Calculated properties

compound	symmetry	case	method	result	lab value
Na3Ir4Ge4	I-43m	-	r²SCAN	D_calc 8.79 g/cm³; ΔE vs. competing phases 39 meV/atom; cohesion energy 4.67 eV atom⁻¹; total DOS at the Fermi energy 0.49 per eV per atom	-
Bi13O20	I23	-	r²SCAN	D_calc 9.17 g/cm³; ΔE vs. competing phases 24 meV/atom; cohesion energy 3.87 eV atom⁻¹	-
body-centered cubic silver phosphate	-	-	r²SCAN	D_calc 6.37 g/cm³; ΔE vs. competing phases 12 meV/atom; cohesion energy 4.14 eV atom⁻¹	density 6.37 g/cm³
Ca2CdP2	Cmc21	-	optB86b-vdW	D_calc 3.65 g/cm³; ΔE vs. competing phases -39 meV/atom	-
Er2C2Se	C2/c	-	r²SCAN	D_calc 8.29 g/cm³; ΔE vs. competing phases 49 meV/atom; total DOS at the Fermi energy 0.25 per eV per atom	-
Ti4MoCo	P3m1	-	r²SCAN	D_calc 6.24 g/cm³; ΔE vs. competing phases 80 meV/atom; cohesion energy 4.95 eV atom⁻¹; total DOS at the Fermi energy 0.93 per eV per atom	-
NdTh2Pd2Si4	C2/m	-	r²SCAN	D_calc 8.17 g/cm³; ΔE vs. competing phases 3 meV/atom; total DOS at the Fermi energy 0.45 per eV per atom	-
Pd (palladium)	-	spin-unpolarized	r²SCAN	D_calc 11.81 g/cm³; cohesion energy 4.08 eV atom⁻¹	Pd (Fm-3m): cohesive energy 3.89 eV per atom (0 K); Pd (cubic, Fm-3m): density 12 g/cm³ (293 K)
Ce3MgIr8	R3m	-	r²SCAN	D_calc 15.42 g/cm³; ΔE vs. competing phases 3 meV/atom; cohesion energy 6.58 eV atom⁻¹; total DOS at the Fermi energy 1.29 per eV per atom	-
Li4Cu3Mn3Sb2O16	Cm	-	r²SCAN	D_calc 5.17 g/cm³; ΔE vs. competing phases 49 meV/atom; cohesion energy 4.49 eV atom⁻¹	-
CaZrSi2O7	C2	-	r²SCAN	D_calc 3.64 g/cm³; ΔE vs. competing phases 9 meV/atom; cohesion energy 6.71 eV atom⁻¹	density 3.63 g/cm³ (gittinsite)
ErTiSi	P4/nmm	-	r²SCAN	D_calc 6.70 g/cm³; ΔE vs. competing phases -34 meV/atom; total DOS at the Fermi energy 0.41 per eV per atom	-